Simulation summary

[rev-vdW-DF2] H/Si(110) (H-capped everywhere but the reacting site), band of the rock of SiH3 bonded to Si (2 modes per cell) at the reacting site after the step Si2H6(g) → Si2H5* + H* (at two bonded surface atoms (bare Ge and bare Ge)), A_cell = 1.3 nm² (remark: the product may have lower forms): intensity-weighted ⟨ν̃_harm⟩ = 489 cm⁻¹
[r²SCAN+rVV10//rev-vdW-DF2] reaction 3 Ir(acac)3(g) + 5 SiH3N(CH3)2(g) → Ir3Si5(s) + 9 CH3CHCH2(g) + 9 CH2CO(g) + 1/4 C2H4(g) + 9/2 CO2(g) + 5 HCN(g) + 15 H2(g), acac: acetylacetonate (remark: this method missed its lab check, putting depositions too far uphill): ΔE_elec of reaction = 22.77 eV, Gibbs free energy of reaction at 200 °C and 1 bar partial pressure of each gas = -6.06 eV, Gibbs free energy of reaction at 300 °C and 1 bar partial pressure of each gas = -11.23 eV, Gibbs free energy of reaction at 400 °C and 1 bar partial pressure of each gas = -16.39 eV
[transition-state theory on ωB97M-V//r²SCAN+rVV10] a-InGaZnO4 with an OH site density of 6.9 sites/nm², butanethiol adsorbed, slab cell with a surface area of 1.16 nm² (remark: not checked against measurements; one patch of a glass that a learned potential made; the slab has a lower form): Arrhenius desorption activation energy of the intact molecule at 250 °C = 0.84 eV, decadic logarithm of the molecular desorption rate constant in s⁻¹ at 150 °C = 8.0, decadic logarithm of the molecular desorption rate constant in s⁻¹ at 250 °C = 10.0, decadic logarithm of the molecular desorption rate constant in s⁻¹ at 350 °C = 11.2, decadic logarithm of the molecular desorption rate constant in s⁻¹ at 450 °C = 12.1
[r²SCAN] Ti2N (space group P42/mnm), F migration by the interstitial mechanism (remark: not checked against measurements): migration barrier for 3D diffusion without ZPE correction = 2.22 eV, zero-point-corrected energy barrier to three-dimensional migration = 2.25 eV
[r²SCAN] a-InGaZnO (In:Ga:Zn = 1:3:2), Ga atom (bonded to 4 O; 3.27 Å from the defect) at interstitial H (charge +1; as a hydroxyl; nearest metals Zn at 2.4 Å, Zn at 2.5 Å, In at 2.6 Å, Zn at 2.7 Å and Zn at 3.0 Å) (remark: not checked against measurements; a learned potential made the glass; without the cell's charged background, about 0.2 eV higher per unit of positive charge; with the core hole its sign may differ): Ga 1s binding energy shift without final-state effects, relative to the Ga average in the defect-free film = -0.01 eV, change in the atom's initial-state Ga 1s binding energy on introducing the defect = -0.10 eV
[RPBE] Al substituting for Co at the coincidence interface of Si-terminated CoSi2(111) with Ru(0001), 1 solute per 0.86 nm², 7:13 surface unit cell match, twist angle 5.2°, Ru strain 2% and 2% (remark: not checked against measurements; an idealized interface, with no sites tried inside the Ru): solute segregation energy to the energetically preferred site from a substitutional site in bulk CoSi2 (negative if bound) = -1.81 eV
[r²SCAN-D4//ωB97X-D3(BJ)] gas-phase ligand exchange between WOCl4 and Zn(C2H5)2 to form WO(C2H5)Cl3 and Zn(C2H5)Cl (remark: not checked against measurements): ΔH of reaction at 298 K = -66.3 kJ/mol
[ωB97X-D3(BJ)] gaseous SiCpMe⁺, doublet, cation of: (cyclopentadienyl)(methyl)silicon: charge on the Si atom from Hirshfeld population analysis (HPA) = 0.45 e, Hirshfeld (stockholder) charge of coordinated cyclopentadienyl = 0.48 e, charge on the methyl ligand from Hirshfeld population analysis = 0.08 e, Hirshfeld spin population ρ_spin(Si) = 0.55, Hirshfeld spin population ρs(Cp) = 0.23, Hirshfeld spin population on CH₃ = 0.22
[transition-state theory on r²SCAN+rVV10] Cl-terminated α-cristobalite SiO2(101) (4.9 Cl/nm²), reaction Cl* + BuSH → SBu* + HCl (BuSH = butanethiol), surface cell area 1.63 nm², p = 10 Pa (remark: not checked against measurements): Ea,des of the gaseous product at 250 °C (Arrhenius) = 0.26 eV, log10 of the pre-exponential of the product desorption step in s⁻¹ at 250 °C = 14.9, 250 °C desorption rate constant of the gaseous product, as log10(k/s⁻¹) = 12.4
[r²SCAN with HSE06 band edges] zinc-blende GeSi (space group F-43m), Rh on Ge's site, with the pure elements as reservoirs (remark: not checked against measurements): ΔHf (EF = E_VBM + Eg/2) = 0.39 eV, ground-state defect charge for EF − EV = Eg/2 = 0.00 e
[RPBE on rescaled rev-vdW-DF2 geometries] Mo(321) (stepped surface) with Mn on one top-plane Mo site (remark: the same calculation in rev-vdW-DF2 missed its lab check on pure metals; reference state: its moment differs between functionals, so its structure may too): E_seg (vs. equivalent site 4.0 Å deep, negative when this site is preferred) = -0.64 eV
[CCSD(T)//ωB97X-D3(BJ)] gas-phase dissociative ionization e⁻ + Rh(CNMe) → Rh + CNMe⁺ + 2 e⁻, CNMe: methyl isocyanide (remark: not checked against measurements; some of this molecule's thresholds have a large triples correction; a ground state's spin is unsure; an atom's spin-orbit lowering may be too small): thermodynamic threshold energy at 0 K = 13.41 eV
[HSE06-D3(BJ) on r²SCAN+rVV10 geometries] one He atom on free-standing monolayer h-BN with a four-atom hole (one N and its three neighbours) whose 6 rim atoms are replaced by O (remark: r2SCAN+rVV10 missed its lab check on the few such cases measured; partly strain, at r2SCAN+rVV10's lattice constant): permeation transition-state energy relative to the gas phase = 0.103 eV, energy difference between the permeation transition state and the physisorbed state = 0.128 eV
[r²SCAN with HSE06 band edges] ordered Sc0.125Al0.875N (space group Cm), Sb_Al defect, atomically ordered alloy, substitution at the 2a Wyckoff site, 4 neighbouring N atoms, average site–N distance 1.91 Å (remark: a charge may not be stable; such peaks were too low in GaN): luminescence band maximum for radiative capture of a hole by the defect with charge +1 = 1.89 eV
[harmonic transition-state theory on optB88-vdW//rev-vdW-DF2] dissociation of adsorbed CH2CH into CH2C* and H* on Si-terminated Mo3Si(110) (remark: the same calculation in rev-vdW-DF2 missed its lab check on barriers): log10 of the rate constant of the forward reaction in s⁻¹ at 200 °C = 7.2, log10 of the rate constant of the forward reaction in s⁻¹ at 300 °C = 8.2, log10 of the rate constant of the forward reaction in s⁻¹ at 400 °C = 9.0, log10(k_rev/s⁻¹) at 300 °C, per site at unit coverages = 10.6
[HSE06 ΔSCF] bilayer of a-ZrO2 on top of a-Al2O3, O atom (bonded to 4 Zr at 2.10 to 2.43 Å; 1.1 Å into the amorphous ZrO2 from the interface) in a stack (remark: atoms' shifts narrowly missed their lab check; one small model of the interface): O 1s binding energy shift relative to the average inside the amorphous ZrO2 = 0.61 eV
[CCSD(T)//PBE0-D3(BJ)] the gas-phase reaction Y(OiPr)3 → Y(OH)(OiPr)2 + propene (remark: not checked against measurements): enthalpy of activation, ΔH‡, at T = 298 K for one step = 281.1 kJ/mol
[optB88-vdW//rev-vdW-DF2] layer of Ti adatoms on the (0001) surface of Ti5Si3 with mixed Si-Ti termination, lateral cell area: 1.44 nm² (remark: not checked against measurements; its magnetic state may differ from rev-vdW-DF2's): E_form per adsorbate (mean, 2.8 nm⁻², μ_Ti = bulk Ti) = 0.00 eV, E_form per adsorbate (mean, 4.2 nm⁻², μ_Ti = bulk Ti) = -0.01 eV, E_form per adsorbate (mean, 15.3 nm⁻², μ_Ti = bulk Ti) = 0.07 eV, E_form per adsorbate (mean, 16.0 nm⁻², μ_Ti = bulk Ti) = 0.06 eV
[transition-state theory on ωB97M-V//r²SCAN+rVV10] amorphous MoO3 with 4.1 OH per nm² (a model of molybdenum's native oxide), reaction OH* + H2 → H* + H2O, 1.46 nm² cell, gas at 10 Pa (remark: r2SCAN+rVV10 missed its lab check on barriers; a higher saddle may lie on the way; a lower path may exist; one patch of a glass that a learned potential made): Arrhenius activation energy at 250 °C, relative to the adsorbed state = 1.55 eV, log10 of the rate constant from the adsorbed state in s⁻¹ at 250 °C = -3.9, base-10 logarithm of the reverse rate coefficient in s⁻¹ at 250 °C = 11.0, log10 of the probability of reaction per gas-surface collision at 250 °C = -18.6
[rev-vdW-DF2//r²SCAN+rVV10] AlMe3 adsorbed on β-Si3N4(0001) with 6.0 F and 6.0 NH per nm², coverage 0.67 per nm², reacted: split into AlC2H6F (with F from the surface, unbound) and CH3 (on Si), 1 Al-C bond opened (remark: not checked against measurements; counts from the monomer, though the vapour can be largely dimers; other products may be lower): E_ads for reactive adsorption from the gas phase (negative if exothermic) = -0.88 eV
[r²SCAN] monoclinic (P21/c) ZrO2 with Ti on 6.25% of the cation sites, clamped to the polar phase's (111) plane at 0% biaxial strain, in its own lowest orientation, one quasi-random Zr30Ti2O64 cell (remark: not checked against measurements; the monoclinic phase is strongly distorted): min(apc, bpc, cpc) = 5.088 Å, intermediate pseudocubic lattice parameter = 5.189 Å, longest pseudocubic lattice parameter = 5.422 Å
[r²SCAN+rVV10] a-SiOCN containing 11 at.% H (Si40O40N18C10H14 cell), one HF molecule, at the bottleneck of one simulation cell, within a ring of 7 Si, 2 N and 5 O, centered 1.57 Å from the nearest atom of the unperturbed glass, shortest contact H···O 1.43 Å (remark: the glass is a bond-switching model; for the intact gas, which may also react with the glass): distance covered in the barrier-crossing hop = 4.7 Å, net displacement of the most displaced host atom in the barrier-crossing event = 0.3 Å, saddle-point energy of that single hop relative to its higher-energy endpoint (lower-precision settings) = 1.28 eV, ETS − E(deeper site) for that single hop at coarser settings = 1.31 eV
[ωB97M-V//ωB97X-D3(BJ)] gas-phase dissociation BMe2(NEtMe)⁺ → BMe2⁺ + NEtMe (remark: not checked against measurements): dissociation energy D_0 = 2.87 eV
[transition-state theory with Eckart tunneling on ωB97M-V//ωB97X-D3(BJ)] gas-phase ligand-exchange reaction Zn(CH3)2 + SiH3N(CH3)2 → Zn(N(CH3)2)(CH3) + SiH3CH3 (remark: not checked against measurements): log10 of the reaction efficiency k/k_coll at 100 °C in the high-pressure limit = -17.7, log10 of the reaction efficiency k/k_coll at 200 °C in the high-pressure limit = -15.2, log10 of the reaction efficiency k/k_coll at 300 °C in the high-pressure limit = -13.6, log10 of the reaction efficiency k/k_coll at 400 °C in the high-pressure limit = -12.4